DFT results

We ran DFT (PBEsol) on CrSeO$_4$ (C2/c, No. 15) and found that its average distance from the Cr site to its 4 nearest neighbors is 1.974 Å.